Simulation summary

- hexagonal TaN (tantalum(III) nitride) (P-6m2), O<sub>i</sub> migration, direction of maximum diffusivity [001], in O<sub>2</sub> at 1 bar, extrapolated from infinite dilution, compound phases not considered: r2SCAN+rVV10 + harmonic transition-state theory on rescaled r2SCAN geometries and vibrations (remark: not checked against measurements; a lower path may have been missed) base-10 logarithm of the permeability in atoms per meter per second at 100 °C -39.9, base-10 logarithm of the permeability in atoms per meter per second at 400 °C -14.2, base-10 logarithm of the permeability in atoms per meter per second at 800 °C -2.3
- iodine adatom on the silicon-terminated CoSi<sub>2</sub>(111) surface: rev-vdW-DF2 ZPE change on adsorption 0.01 eV, net QTAIM charge on the adsorbate -0.25 e, work function shift on adsorption at 1 adsorbate per 1.12 nm² -0.14 eV, largest harmonic frequency of the adsorbed species 111 1/cm
- Si2ON2 (Cmc21), interstitial Au, in the growth that favours it most, with chemical potentials relative to the elements of 0 eV for Au: r2SCAN with HSE06 band edges (remark: a lower state may be missing; not checked against measurements) defect formation energy at the valence band maximum (q = +1) 0.81 eV, defect formation energy at the valence band maximum (q = 0) 4.41 eV, defect formation energy at the valence band maximum (q = -1) 8.40 eV, formation energy ΔE<sub>f</sub> with the Fermi level at the center of the bandgap 4.12 eV
- gas-phase bond cleavage in ReCl<sub>2</sub>⁻ yielding ReCl + Cl⁻: ωB97M-V//ωB97X-D3(BJ) (remark: not checked against measurements; a ground state's spin is unsure) reaction energy for dissociation at 0 K 3.10 eV
- gas-phase dissociation WOCl4(SMe2)⁺ (in loosely held pieces) → WOCl3(SMe2) + Cl⁺: ωB97M-V//ωB97X-D3(BJ) (remark: not checked against measurements; DFT may falsely share the charge between the ion's pieces) reaction energy for dissociation at 0 K 6.41 eV
- vacant O site in amorphous Ga–Zn oxide (Ga:Zn = 1:5), mean value over the sites: DD-PBE0 + transition-state theory with r2SCAN prefactors (remark: a learned potential made the glass; not checked against measurements; in r2SCAN it would probably ionise first at most sites; a larger cell would probably lower r2SCAN's barrier at most sites) log10(rate/s⁻¹) at T = 100 °C, vacancy migration by the lowest-barrier single hop, charge 0 -9.9, log10(rate/s⁻¹) at T = 250 °C, vacancy migration by the lowest-barrier single hop, charge 0 -3.1, log10(rate/s⁻¹) at T = 400 °C, vacancy migration by the lowest-barrier single hop, charge 0 0.6
- clean Si(100)-p(2×2) with buckled dimers, surface Si atom (bonded to 2 Si, and to P of the adsorbate; 0.4 Å below the adsorbate-free surface's top heavy atom) beside reacted PCl3 (split into P (on Si) and 3 × Cl (on Si)), surface coverage 0.85 nm⁻²: HSE06 ΔSCF on r2SCAN+rVV10 geometries (remark: its lab check passed, but had no case like this; other products may be lower) BE(Si 2p3/2) relative to E<sub>vac</sub> of the surface prior to adsorption (single-line experimental calibration) 104.61 eV, silicon 2p3/2 core-electron binding energy shift (ΔCEBE) from the same level in the substrate 0.31 eV
- B(NMe2)3 adsorbed on α-cristobalite SiO2(101) with 4.9 single silanols per nm², not dissociated, surface concentration 0.61E14 cm-2: rev-vdW-DF2//r2SCAN+rVV10 (remark: the same calculation in r2SCAN+rVV10 missed its lab check) adsorption energy, negative when adsorption is favourable -0.70 eV
- a-InGaZnO<sub>4</sub> at a low density of 5.24 g/cm³, O atom (bonded to 2 In and 2 Zn; 3.48 Å from the defect) at an O vacancy holding one H (charge +1; as H on metal; the missing O was bonded to 1 In, 2 Ga and 1 Zn; nearest metals Ga at 2.0 Å, Ga at 2.0 Å, Zn at 2.1 Å, In at 2.4 Å and Zn at 3.7 Å): r2SCAN (remark: not checked against measurements; a learned potential made the glass; the structure isn't a minimum in HSE06; without the cell's charged background, about 0.2 eV higher per unit of positive charge; with the core hole its sign may differ) ΔE<sub>B</sub>(O 1s, initial state) with respect to the pristine-film O average 0.28 eV, O 1s binding energy shift without final-state effects, relative to the same atom in the absence of the defect 0.17 eV
- cubic ordered In<sub>0.75</sub>Al<sub>0.25</sub>As (P-43m), Hf-for-In substitution, chemically ordered alloy, growth conditions giving the lowest formation energy, Δμ(Hf) = -1.63 eV, Δμ(In) = 0 eV with respect to elemental Hf and In: r2SCAN+rVV10 with HSE06 band edges (remark: not checked against measurements) defect formation energy at the valence band maximum (q = +1) 0.87 eV, formation energy ΔE<sub>f</sub> with the Fermi level at the center of the bandgap 1.39 eV
- amorphous In-Ga oxide (In:Ga = 2:1), In atom (with a share of the trapped electrons; neighbours O at 2.09, 2.14, 2.17 and 2.37 Å; nearest metal Ga at 2.91 Å; 1.74 Å from the defect) at an O vacancy (charge 0; the missing O was bonded to 1 In and 2 Ga; nearest metals In at 1.7 Å, Ga at 1.8 Å, Ga at 2.5 Å, Ga at 3.3 Å and In at 3.4 Å): r2SCAN (remark: not checked against measurements; a learned potential made the glass; includes a lasting rearrangement of the glass; with the core hole its sign may differ) ΔE<sub>B</sub>(In 1s, initial state) with respect to the pristine-film In average 0.38 eV, In 1s binding energy shift without final-state effects, relative to the same atom in the absence of the defect -0.04 eV
- Al(CH<sub>3</sub>)F* dissociation into AlF* and CH<sub>3</sub>* on the Al/Ir-terminated IrAl(110) surface: harmonic transition-state theory on r2SCAN+rVV10//rev-vdW-DF2 (remark: the same calculation in rev-vdW-DF2 missed its lab check on barriers) log₁₀ of the forward rate constant k<sub>f</sub> (s⁻¹) at 200 °C 3.9, log₁₀ of the forward rate constant k<sub>f</sub> (s⁻¹) at 300 °C 5.5, log₁₀ of the forward rate constant k<sub>f</sub> (s⁻¹) at 400 °C 6.6, log10 of the reverse reaction rate per site in s⁻¹ at unit coverages and 300 °C 5.4
- bond-cleaving attack of HF, accompanied by H<sub>3</sub>PO<sub>4</sub>, on the Si–N bond of the Si3N4 cluster model SiF<sub>3</sub>-NHSiH<sub>3</sub> in water, 3 more waters included explicitly, 1 mol dm⁻³ etchant with its components already associated, proceeds associatively: LC-ωPBE-D3(BJ)/SMD//B3LYP-D4 (remark: this method missed its lab check; the change with temperature is unreliable; rough, as its top isn't a saddle; ωB97M-V's Si-N barriers are far below those from measured etch rates) log10 of the Eyring rate constant per bond (s⁻¹) at 80 °C and 1 M preassociated etchant 4.4, log10 of the Eyring rate constant per bond (s⁻¹) at 160 °C and 1 M preassociated etchant 6.1
- alpha-aluminum(III) oxide, interstitial H, charge 0, spin 1/2, about S6 symmetry, nucleus: O with 4 Al at 1.86 to 1.98 Å and 1 H at 2.03 Å, 2.03 Å from the atom with the most spin, mean of 6 alike: PBEsol on HSE06 geometries (remark: this charge is never the stable one) ¹⁷O isotropic hyperfine coupling constant -37.5 MHz, anisotropic part b of the ¹⁷O hyperfine interaction (A∥ = a<sub>iso</sub> + 2b) -9.50 MHz, nuclear quadrupole coupling constant of ¹⁷O 2.06 MHz, atomic spin population (Voronoi partitioning) 0.055 electrons
- PF<sub>3</sub> on the (0001) surface of cobalt: RPBE//rev-vdW-DF2 (remark: the same calculation in rev-vdW-DF2 missed its lab check) surface binding energy of the adsorbate, E<sub>b</sub> (negative if bound) -0.85 eV, formation energy E<sub>f</sub> with respect to gaseous HF, PH<sub>3</sub> and H<sub>2</sub> -1.87 eV
- gas-phase reaction CH3CH2OH + Si(NH2)4 → NH3 + Si(NH2)3(OCH2CH3), second reactant: a molecular model of an amino group; surface modeled: silicon nitride: CCSD(T)//ωB97X-D3(BJ) (remark: not checked against measurements) reaction enthalpy ΔH<sub>r</sub> (298 K) -48.7 kJ/mol